{"formula": "YNaSSe", "sg": "R3m", "case": "I_Se center, 1 of 7 replaced", "xc": "PBEsol", "energy of substitution [eV]": 1.12}
{"formula": "CuGeAsSe", "sg": "R3m", "xc": "vdW-DF2", "remark": "doubtful: it includes the strain energy of another functional's geometry", "E_f [eV per atom]": -0.01}
{"formula": "Mg2YAu2", "sg": "I4/mmm", "case": "(100) surface, 6.1 Å film", "xc": "r²SCAN", "surface formation energy [J m⁻²]": 1.03}
{"formula": "YSc7N8", "sg": "Pmmm", "case": "Ti substituting for Sc (site 3 of 4), 1 in 14", "xc": "r2SCAN+D3(BJ)", "energy of substitution [eV]": 0.60}
{"formula": "RhIr2Nb", "sg": "P4/mmm", "case": "neutral C_i center, supercell size: 32 atoms", "xc": "r2SCAN+SOC", "DOS near E_F (about ±0.4 eV) [states/eV per atom]": 0.447}
{"formula": "cubic SnNb3", "case": "Ge_Sn center, 1 of 8 replaced", "xc": "r²SCAN", "lattice constant a [Å]": 5.285, "doped-site bond distance d_avg, averaged over the 12 nearest neighbours [Å]": 2.876, "volume change per atom [%]": -1.060}
{"formula": "MgH4O2Br2", "sg": "C2/m", "case": "neutral O_i center, supercell size: 27 atoms", "xc": "HSE06", "calculated largest energy gap near the Fermi level [eV]": 4.626, "calculated gap between the highest occupied and lowest unoccupied levels [eV]": 4.626}
{"formula": "Pd4Sc2LaMg", "sg": "R-3m", "xc": "PBEsol", "minimum optical phonon frequency ω_min at the Γ point (imaginary modes negative) [cm-1]": 63.56}
{"formula": "Cs2AgCl7", "sg": "C2/m", "case": "neutral Cl vacancy (2-fold site), 30-atom cell", "xc": "mTASK", "total magnetic moment per cell [Bohr magnetons]": 1.004, "largest on-site spin moment [Bohr magnetons]": 0.248}
{"formula": "CdSnPSb", "sg": "I212121", "xc": "r2SCAN0", "calculated largest energy gap near the Fermi level [eV]": 1.232, "calculated gap between the highest occupied and lowest unoccupied levels [eV]": 1.232}
{"formula": "VPO5", "case": "neutral vanadium on the P site in a sheet, supercell size: 28 atoms", "xc": "MGGAC", "electron affinity χ [eV]": 6.19}
{"formula": "AgLaSeTe", "sg": "R-3m", "case": "(11-20) face, d_slab = 11.8 Å", "xc": "LDA", "remark": "doubtful: it includes the strain energy of another functional's geometry", "surface formation energy [J m⁻²]": 0.54}
{"formula": "Ga5InP3Sb3", "sg": "P1", "case": "neutral V_Sb center (site 3 of 3), supercell size: 24 atoms", "xc": "HSE06", "calculated gap between the highest occupied and lowest unoccupied levels [eV]": 0.000}
{"formula": "AuPtHf2", "sg": "P2_1/m", "xc": "BEEF-vdW", "remark": "doubtful: it includes the strain energy of another functional's geometry", "E_f [eV per atom]": -0.71}
{"formula": "SnFBr", "sg": "P2_1/m", "case": "2D sheet, 1-layer slab", "xc": "rVV10", "electron affinity χ [eV]": 3.28}
{"formula": "Cd4ZnSe2Te3", "sg": "Imm2", "xc": "PBEsol", "conduction-band effective mass [m₀]": 0.05}